{"compound": "Ir(111), with a quarter layer of O in fcc hollows (2×2)", "system": "C atom (bonded to H, 2 C and Ru; one of 7 alike) of intact adsorbed Ru(EtCp)2, coverage 0.98 per nm²", "method": "r²SCAN ΔSCF on r²SCAN+rVV10 geometries", "remark": "not checked against measurements; partly dissociated, with a bond stretched by over 18%; the hole is probably overscreened in this small cell", "core-level C 1s binding-energy shift (relative to C bonded to H, 2 C and Ru in gaseous Ru(EtCp)2, a mean over 7 such atoms, after adding the adsorbate-free surface's work function) [eV]": 0.90, "final-state (screening) part of the C 1s shift (relative to C bonded to H, 2 C and Ru in gaseous Ru(EtCp)2, a mean over 7 such atoms, after adding the adsorbate-free surface's work function) [eV]": -1.35}
{"compound": "OH-terminated α-cristobalite SiO2(101) bearing 4.9 single Si–OH groups per square nanometer", "system": "C atom (in CH3Cl3W; bonded to 3 H and W) of the adsorbed product of the step O-WCl4* + AlMe3 → O-WMeCl3* + AlMe2Cl (earlier: WCl5 binds at O-H and loses Cl as HCl), surface coverage 0.61 nm⁻²", "method": "r²SCAN ΔSCF on r²SCAN+rVV10 geometries", "remark": "not checked against measurements; the product may have lower forms", "core-level C 1s binding-energy shift (relative to C bonded to 3 H and Al in gaseous AlMe3) [eV]": 0.07, "initial-state part of the C 1s shift (relative to C bonded to 3 H and Al in gaseous AlMe3) [eV]": 1.19, "final-state (screening) part of the C 1s shift (relative to C bonded to 3 H and Al in gaseous AlMe3) [eV]": -1.12}
{"compound": "aminated m-HfO2(001) with 3.8 bridging NH2/nm² and 3.8 bridging OH/nm²", "system": "C atom (in C7H5CoO2; bonded to O and Co) of reacted CoCp(CO)2 (turned into C7H7CoNO2 (with NH2 from the slab, on Hf)), surface coverage 0.95 nm⁻²", "method": "HSE06 ΔSCF on r²SCAN+rVV10 geometries", "remark": "not checked against measurements; the surface is metastable, as it has a lower form; other products may be lower; less sure, as electrons probably drifted into a level that the hole pulls down", "core-level C 1s binding-energy shift (relative to C bonded to O and Co in gaseous CoCp(CO)2) [eV]": -2.24}
{"compound": "4H-SiC(11-20) with an overlayer of SiO2", "system": "C atom (bonded to 4 Si at 1.88 Å; 3.1 Å from the defect's centre; 3.7 Å into the 4H-SiC from the interface) at a C vacancy (charge 0; 6.9 Å into the 4H-SiC from the interface) in a stack", "method": "HSE06 ΔSCF", "remark": "atoms' shifts narrowly missed their lab check; one small model of the interface", "core-level C 1s binding-energy shift (relative to the same atom without the defect) [eV]": -0.14}
{"compound": "Ru(0001) surface with a 1/4 ML p(2×2) oxygen adlayer in hcp hollow sites", "system": "C atom (in CH3ClSi; bonded to 3 H and Si) of reacted SiMeCl3 (split into CH3ClSi (on O and Ru) and 2 × Cl (on Ru)), surface coverage 0.99 nm⁻²", "method": "PBEsol ΔSCF on r²SCAN+rVV10 geometries", "remark": "not checked against measurements; other products may be lower", "core-level C 1s binding-energy shift (relative to C bonded to 3 H and Si in gaseous SiMeCl3, after adding the adsorbate-free surface's work function) [eV]": -1.80}
{"compound": "clean monoclinic ZrO2(-111) slab", "system": "C atom (bonded to 3 H and In; C-In 2.19 Å) of intact adsorbed InMe3, surface coverage 0.75 nm⁻²", "method": "r²SCAN ΔSCF on r²SCAN+rVV10 geometries", "remark": "not checked against measurements", "core-level C 1s binding-energy shift (relative to C bonded to 3 H and In in gaseous InMe3) [eV]": -0.83, "initial-state part of the C 1s shift (relative to C bonded to 3 H and In in gaseous InMe3) [eV]": 0.41, "final-state (screening) part of the C 1s shift (relative to C bonded to 3 H and In in gaseous InMe3) [eV]": -1.24}
{"compound": "clean Mo(110)", "system": "C atom (in C8H20N2Si; bonded to 3 H and C; 3.1 Å above the adsorbate-free surface's top heavy atom; one of 2 alike) of reacted SiH2(NEt2)2 (split into C8H21N2Si (on Mo) and H (on Mo)), surface coverage 0.65 nm⁻²", "method": "r²SCAN ΔSCF on r²SCAN+rVV10 geometries", "remark": "not checked against measurements; other products may be lower", "core-level C 1s binding-energy shift (relative to C bonded to 3 H and C in gaseous SiH2(NEt2)2, after adding the adsorbate-free surface's work function) [eV]": -0.90, "initial-state part of the C 1s shift (relative to C bonded to 3 H and C in gaseous SiH2(NEt2)2, after adding the adsorbate-free surface's work function) [eV]": 1.55, "final-state (screening) part of the C 1s shift (relative to C bonded to 3 H and C in gaseous SiH2(NEt2)2, after adding the adsorbate-free surface's work function) [eV]": -2.45}
{"compound": "bare Cu(111)", "system": "C atom (bonded to 3 H and C; one of 2 alike) of intact adsorbed AlMe2(OiPr), coverage 0.67 per nm²", "method": "PBEsol ΔSCF on r²SCAN+rVV10 geometries", "remark": "not checked against measurements", "core-level C 1s binding-energy shift (relative to C bonded to 3 H and C in gaseous AlMe2(OiPr), after adding the adsorbate-free surface's work function) [eV]": -1.13}
{"compound": "hydroxylated α-Al2O3(0001), with 15.3 bridging OH per nm²", "system": "C atom (in C8H17Cu2N2; bonded to 3 H and C; C-C 1.51 Å) of the adsorbed product of the step O-H* + [Cu(iPr-amd)]2 → O-Cu2(iPr-amd)* + HiPr-amd (iPr-amd = N,N'-diisopropylacetamidinato), coverage 0.73 per nm²", "method": "PBEsol ΔSCF on r²SCAN+rVV10 geometries", "remark": "not checked against measurements; the product may have lower forms", "core-level C 1s binding-energy shift (relative to C bonded to 3 H and C in gaseous [Cu(iPr-amd)]2, C-C 1.53 Å) [eV]": -0.10}
{"compound": "clean β-Si3N4(0001) surface", "system": "C atom (bonded to H and 2 C, and to Si of the surface) of intact adsorbed hexafluoroacetylacetone (enol), surface coverage 0.67 nm⁻²", "method": "PBEsol ΔSCF on r²SCAN+rVV10 geometries", "remark": "not checked against measurements; the surface is metastable, as it has a lower form; at best metastable, as a reacted form is lower", "core-level C 1s binding-energy shift (relative to C bonded to H and 2 C in gaseous Hhfac) [eV]": -0.93}
{"compound": "Si(100)-(2×1), with one OH and one H on each dimer, and every OH on the same side of the row", "system": "C atom (in a molecule with no bond to the surface; bonded to 3 H and O) of intact adsorbed SiMe3(OMe), coverage 0.85 per nm²", "method": "PBEsol ΔSCF on r²SCAN+rVV10 geometries", "remark": "not checked against measurements; the surface is metastable, as it has a lower form", "core-level C 1s binding-energy shift (relative to C bonded to 3 H and O in gaseous SiMe3(OMe)) [eV]": -0.35}